Al4Sb3As in P-43m, Bi on Al's site, an ordered alloy / DD-RSH-CAM / Bi–As nearest-neighbour bond length for charge +2 2.74 angstrom / Bi displacement from the ideal lattice site, charge state +2 0.07 angstrom